{"formula": "free-standing (101) slab of polar orthorhombic (Pca21) ZrO2 with 4 cation layers", "case": "P ∥ c, 1×2 cell, 1 O²⁻ moved (P− face → P+ face) per 74 Å²", "xc": "r2SCAN+rVV10", "remark": "not checked against measurements; it may have no barrier to the lower form; only metastable; the k-mesh can miss a band edge", "ionisation energy (polarization's positive face) [eV]": 6.14, "ionisation energy (polarization's negative face) [eV]": 6.18, "electron affinity (polarization's positive face) [eV]": 2.70, "electron affinity (polarization's negative face) [eV]": 2.74, "calculated band gap (counting any surface states) [eV]": 3.4}
{"formula": "Pbcn Hf0.5Zr0.5O2 (011) slab in vacuum (12 cation layers)", "case": "Miller indices referred to a 4.9 × 5.7 × 5.2 Å cell, alternating Hf and Zr planes, clean surface", "xc": "r2SCAN+rVV10", "remark": "not checked against measurements; the k-mesh can miss a band edge", "ionisation energy (face with the higher vacuum level) [eV]": 7.41, "ionisation energy (face with the lower vacuum level) [eV]": 7.02, "electron affinity (face with the higher vacuum level) [eV]": 3.08, "electron affinity (face with the lower vacuum level) [eV]": 2.69, "calculated band gap (counting any surface states) [eV]": 4.3}